First-principles data

## KLi6BiO6 (R-3m)
r²SCAN results
mean on-site force constant Φii of K: 38 N/m
mean on-site force constant Φii of Li: 91 N/m
mean on-site force constant Φii of Bi: 480 N/m
mean on-site force constant Φii of O: 163 N/m

## Li2TeO4 (P4122)
r²SCAN results
powder SHG coefficient: 0.00 pm/V
largest nonlinear optical coefficient d with fundamental and second harmonic polarised in the same direction: 0.00 pm/V

## Mg2Ge2As3P (C2)
r2SCAN+SOC results
intrinsic σ/τ at 900 K: 0.0010 ×10¹⁸ per Ω m s

## BaYZn3GaO7 (P6_3mc)
r²SCAN results
maximum electronic contribution to the Pockels coefficient: 0.58 pm/V

## Ca3AlAs3 (Pnma)
r²SCAN results
lattice vibrational free energy at 50 K: 32 meV/atom
lattice vibrational free energy at 100 K: 29 meV/atom
lattice vibrational free energy at 200 K: 11 meV/atom
lattice vibrational free energy at 298 K: -18 meV/atom
lattice vibrational free energy at 600 K: -149 meV/atom
lattice vibrational free energy at 1000 K: -382 meV/atom

## Cd2P3I (C2/c), free holes
HSE06+SOC results
Seebeck coefficient at 300 K and a carrier concentration of 1e+18 cm⁻³: 508 μV/K
Seebeck coefficient at 300 K and a carrier concentration of 1e+19 cm⁻³: 314 μV/K
Seebeck coefficient at 300 K and a carrier concentration of 1e+20 cm⁻³: 146 μV/K
Seebeck coefficient at 300 K and a carrier concentration of 1e+21 cm⁻³: 64 μV/K

## C2H9Ag2N2S3Sb (Pc)
r2SCAN+rVV10 and r2SCAN results
elastic constant C44: 9.3 GPa
elastic constant C55: 13.6 GPa
elastic constant C66: 9.3 GPa
elastic constant C15: -0.7 GPa
elastic constant C25: 0.1 GPa
elastic constant C35: 2.4 GPa

## PdPtS2 (Pmna), calculated at 600 K
r²SCAN results
phonon frequency at 50% of cumulative κ_lat (grain size 100 nm): 72 cm^-1
phonon frequency at 90% of cumulative κ_lat (grain size 100 nm): 156 cm^-1

## Cu2BeSiSe4 (I-42m)
r²SCAN results
remark: signs depend on the cell's orientation
d14 coefficient: -3.3 pC/N
d36 coefficient: -0.8 pC/N

## RbMnSb (P4/nmm), calculated at 300 K
r2SCAN+rVV10 results
phonon frequency below which 50% of the heat is carried: 43 cm^-1
phonon frequency below which 90% of the heat is carried: 86 cm^-1

## LaInGeS4 (P2_1)
r2SCAN+rVV10 and r2SCAN results
elastic constant C46: 0.3 GPa

## MnFeB3 (Cmcm)
r²SCAN results
1D u_rms(Mn) at 298 K: 0.059 Å
1D u_rms(Fe) at 298 K: 0.057 Å
1D u_rms(B) at 298 K: 0.062 Å

## Ba2GeP2 (P21/c), holes
HSE06+SOC results
peak thermoelectric power factor per relaxation time at 300 K: 8.2 ×10¹⁰ W/(m K² s)
peak thermoelectric power factor per relaxation time at 600 K: 19 ×10¹⁰ W/(m K² s)
peak thermoelectric power factor per relaxation time at 900 K: 22 ×10¹⁰ W/(m K² s)

## BaLaZrN3 (P2_1/m), calculated at 300 K
r²SCAN results
3rd-order/2nd-order force ratio in percent for thermal displacements with classical statistics: 14
100 × τ_4ph⁻¹/τ_total⁻¹ for heat-carrying modes: 7
coherence contribution to lattice thermal conductivity in percent: 10

## ErAuPb (F-43m)
r²SCAN results
mean vibrational frequency: 95 cm^-1
Debye temperature ΘD based on the mean phonon frequency ⟨ω⟩: 183 K
max. phononic bandgap width: 0 cm^-1
vibrational zero-point energy: 17.7 meV/atom
isochoric specific heat capacity (298 K): 0.128 J/g·K

## Al2SbP (P-4m2)
r2SCAN and r2SCAN+rVV10 results
largest electro-optic tensor element rij: 1.08 pm/V
largest EO figure of merit n³r: 28.6 pm/V
max. EO figure of merit n³r/εr (εr parallel to the field): 2.65 pm/V

## MgCN2 (R-3m), conduction electrons
r2SCAN+SOC results
peak thermoelectric power factor per relaxation time at 300 K: 15 ×10¹⁰ W/(m K² s)
peak thermoelectric power factor per relaxation time at 600 K: 41 ×10¹⁰ W/(m K² s)
peak thermoelectric power factor per relaxation time at 900 K: 72 ×10¹⁰ W/(m K² s)

## Mg4SnGe (R-3m)
HSE06 results
high-frequency dielectric constant ε∞: 14.9
index of refraction (n): 3.86
birefringence: 0.022
normal-incidence reflectivity from ε∞: 0.346
electronic dipole polarizability: 27.8 Å³ per formula unit

## Mg2SeS (R-3m)
r²SCAN results
mean on-site force constant Φii of Mg: 69 N/m
mean on-site force constant Φii of Se: 104 N/m
mean on-site force constant Φii of S: 94 N/m

## MgHg4Se5 (I-4m2), conduction electrons
r2SCAN+SOC results
remark: The undoped crystal's own electrons and holes change the coefficient by 10 μV/K or more up to 10¹⁸ per cm³ at 300 K, up to 10¹⁸ at 600 K and up to 10¹⁹ at 900 K, and the second set's often at heavier doping and lower temperature too. Those values hang on the gap, and on giving electrons and holes the same relaxation time. r2SCAN can close a real gap. HSE06 gives these bands a gap of 0.32 eV
Seebeck coefficient at 600 K and a carrier concentration of 1e+18 cm⁻³: -79 μV/K
Seebeck coefficient at 600 K and a carrier concentration of 1e+19 cm⁻³: -81 μV/K

## SrAg2CuF6 (P2_1/c)
r²SCAN results
remark: has imaginary modes
most negative phonon frequency: -13 cm^-1
frequency of the highest phonon mode: 495 cm^-1
maximum ωLO(Γ): 495 cm^-1

## SrNb4O6 (P4/mmm), calculated at 300 K
r²SCAN results
remark: metallic, and in good metals electrons carry most of the heat; the lattice part leaves out scattering by electrons, so may be too high
electronic heat conductivity λe at 300 K by the Wiedemann–Franz–Lorenz law: 19 W m-1 K-1
κL: 5.3 W m-1 K-1
κ_lat without phonon-isotope scattering: 5.3 W m-1 K-1
lattice thermal conductivity of a polycrystal with 100 nm grains: 4.6 W m-1 K-1
lattice thermal diffusivity: 2.0 mm²/s
CV/V: 2.60 MJ/(m³ K)
heat-capacity-weighted anharmonic linewidth (% of frequency): 2.8

## BiSe2 (C2/m), calculated at 600 K
r2SCAN+rVV10 results
κ_lat (a axis): 0.56 W m-1 K-1
κph ∥ b: 1.1 W m-1 K-1
κL along c: 0.69 W m-1 K-1

## Mg2AlVO6 (R3)
r²SCAN results
Raman shift of the strongest line: 803 cm^-1
Raman peak area percent (strongest line): 20
Raman efficiency of the strongest peak: 920 ×10⁻⁹ per cm per sr
differential Raman cross section per unit volume summed over all lines: 4600 ×10⁻⁹ per cm per sr
average electronic permittivity εel: 4.89